[PW91] rhombohedral nickel monogermanide (R-3m), (11-20) slab, t_film = 9.8 Å: density of states within about 0.2 eV of the Fermi level = 0.581 states/eV per atom
[AM05] Zr2Si (I4/mcm), (101) surface, 10.3 Å film: density of states within about 0.2 eV of the Fermi level = 0.763 states/eV per atom
[vdW-DF2] manganese aluminum germanide, film with its surfaces parallel to the (100) planes, slab thickness of about 10 Å: density of states within about 0.2 eV of the Fermi level = 0.519 states/eV per atom, spin polarisation near the Fermi level = -10.16 %, largest spin moment on one atom = 2.875 μB
[GGA-PBE] CuAu-type PtNi, (101) slab, t_film = 13.0 Å: density of states within about 0.2 eV of the Fermi level = 1.553 states/eV per atom, spin polarisation near the Fermi level = -59.55 %, largest spin moment on one atom = 0.838 μB